Calculated properties

compound; space group; system; functional; remark; formation energy ΔEf with the Fermi level at the center of the bandgap [eV]
Mg1 O6 Pd1 Pt2; Cmmm; oxygen-site vacancy, Wyckoff position 8p (0.21, 0.37, 0), chemical potentials set by the decomposition phases; r²SCAN with HSE06 band edges; further charges may be stable; 1.27
R-Nb2O5; C2/m; interstitial hydrogen atom, under the most favorable growth conditions for the defect; r²SCAN with HSE06 band edges; further charges may be stable; -0.64